1. largely disordered Zr3Lu/a-ZrO2 stack, with 7 O/nm² at the interface: r²SCAN (remark: a learned potential made the glass) work function Φ of the detached electrode 3.351 eV
2. crystalline Ta3Ir/a-Al2O3 stack, with 2 O/nm² at the interface: r²SCAN (remark: a learned potential made the glass) work function Φ of the detached electrode 4.643 eV, work of separation W_sep without relaxation 2.538 J/m2
3. crystalline Mo3TaN4/a-ZrO2 stack: r²SCAN (remark: a learned potential made the glass) work function Φ of the detached electrode 3.662 eV, work of separation W_sep without relaxation 2.378 J/m2
4. largely disordered BaPt on amorphous ZrO2 with 2 O/nm² between them: r²SCAN (remark: a learned potential made the glass) work function Φ of the detached electrode 2.794 eV, work of separation W_sep without relaxation 2.860 J/m2